DFT results

formula  case  method  remark  result
HCHO adsorbed on Al/Cu-terminated θ-CuAl2(101)  -  r2SCAN+rVV10//rev-vdW-DF2  the same calculation in rev-vdW-DF2 missed its lab check on binding energies  free energy of adsorption with harmonic vibrational contributions at 200 °C and 10 Pa -0.49 eV; free energy of adsorption with harmonic vibrational contributions at 300 °C and 10 Pa -0.23 eV; free energy of adsorption with harmonic vibrational contributions at 400 °C and 10 Pa 0.03 eV
AlH2(iPr-amd) adsorbed on Al-terminated Ni2Al3(10-11)  iPr-amd: N,N'-diisopropylacetamidinate  optB88-vdW//rev-vdW-DF2  the same calculation in rev-vdW-DF2 missed its lab check on binding energies  free energy of adsorption with harmonic vibrational contributions at 200 °C and 10 Pa -0.62 eV; free energy of adsorption with harmonic vibrational contributions at 300 °C and 10 Pa -0.28 eV; free energy of adsorption with harmonic vibrational contributions at 400 °C and 10 Pa 0.06 eV
Al(CH3)F2 adsorbed on Al/Ru-terminated RuAl(110)  -  r2SCAN+rVV10//rev-vdW-DF2  the same calculation in rev-vdW-DF2 missed its lab check on binding energies; the slab's lower magnetic state isn't used  free energy of adsorption with harmonic vibrational contributions at 200 °C and 10 Pa -0.66 eV; free energy of adsorption with harmonic vibrational contributions at 300 °C and 10 Pa -0.39 eV; free energy of adsorption with harmonic vibrational contributions at 400 °C and 10 Pa -0.12 eV
Al(N(CH3)2)2(Me-amd) on Al/Ni-terminated NiAl(110)  Me-amd: N,N'-dimethylacetamidinate  r2SCAN+rVV10//rev-vdW-DF2  the same calculation in rev-vdW-DF2 missed its lab check on binding energies  free energy of adsorption with harmonic vibrational contributions at 300 °C and 10 Pa -0.22 eV; free energy of adsorption with harmonic vibrational contributions at 400 °C and 10 Pa 0.17 eV